Calculated properties

Formula & System & Method & Remark & Excess energy over the rutile-type (P42/mnm) bulk crystal [meV per cation] & Relative energy of the corresponding bulk phase (bulk rutile, P42/mnm, taken as zero) [meV per cation] \\
\hline
brookite TiO$_2$(111) (Pbca, free-standing slab, 3 cation layers) & indices based on a 9.2 × 5.4 × 5.1 Å unit cell, bare surfaces & LDA on r2SCAN+rVV10 geometries & not checked against measurements; these methods wrongly put other TiO2 phases below rutile & 390.6 & -31.7 \\